compound	space group	system	functional	remark	d(Zn–Si) to the closest Si atom [Å]	radial force constant of the shortest Zn–Si pair [eV/Å²]	separation of zinc from its 2nd nearest neighbouring silicon atom [Å]	Zn–Si stretching force constant for the 2nd nearest Si atom [eV/Å²]
4H-SiC	P63mc, hexagonal	Zn_{i}, 4H structure, charge-neutral	PBEsol	from a small supercell, whose images affect the defect strongly	2.10	15.9	2.26	9.5